Simulation summary

| Compound | Theory | Theoretical lowest direct bandgap [eV] | expt. |
|---|---|---|---|
| wurtzite LiBr | GW (G0W0 from PBE) | 7.348 | LiBr (rock salt, Fm-3m): band gap = 7.6 eV (mostly low-temperature values) |